Simulation summary

a shorted capacitor of wurtzite AlN (0001) between Pt(111) electrodes, 8 cation planes thick, fcc Pt strained to fit the film, abrupt single-domain model, with 1/3 N removed and 1/3 O added for each outermost cation at its top interface, polarized toward the top interface by r2SCAN+rVV10 (remark: not checked against measurements; an electrode reconstructed; an electrode reconstructed in the reference capacitor; includes any change in the interface's reconstruction) => ΔE relative to the stoichiometric interface, N2 and O2 references at 0 K, uncorrected -3.21 eV per N replaced